{"compound": "Mo3ReS8", "space_group": "Pmm2", "system": "+1.5% uniaxial strain along [100]", "method": "PBE+D3(BJ)", "average volume per atom [Å³ per atom]": 17.3}